Simulation summary

Formula & Space group & measured & Method & Formation energy [eV/atom] \\
\hline
Yb(SeO$_3$)F (ytterbium selenite fluoride) & #14 & - & DFT (r2SCAN) & -2.37 \\
AlBaLiP$_2$ & #12 & - & DFT (r2SCAN) & -1.06 \\
Ca2MgSe3 & Immm & - & DFT (r2SCAN) & -2.00 \\
InPtHf & #189 & - & DFT (r2SCAN) & -0.85 \\
ZnP2N4 & R-3 & - & DFT (r2SCAN) & -0.57 \\
MoAlSi & P3212 & - & DFT (r2SCAN) & -0.41 \\
KBiW$_2$O$_8$ (potassium bismuth tungstate) & #15 & - & DFT (r2SCAN) & -2.19 \\
MgBaSiS$_4$ & #11 & - & DFT (r2SCAN) & -1.53 \\
Ti$_2$Y$_2$Ge$_2$C & #139 & - & DFT (r2SCAN) & -0.96 \\
TaPt4Zn3 & P4/mmm & - & DFT (r2SCAN) & -0.65 \\
Br6CrHo & C2 & - & r2SCAN+U+rVV10 & -1.54 \\
ZnAu & #141 & ZnAu (Pm-3m): formation enthalpy -46.1 kJ/mol (298 K) & DFT (r2SCAN) & -0.22 \\
Ag$_2$BaF$_6$ & #15 & - & DFT (r2SCAN) & -2.20 \\
C$_{38}$H$_{12}$F$_{10}$N$_4$ & #2 & - & r2SCAN+rVV10 & -0.21 \\
In$_2$PdNi & #225 & - & DFT (r2SCAN) & -0.31 \\
ScNiBaSe$_3$ & #2 & - & r2SCAN+rVV10 & -1.67 \\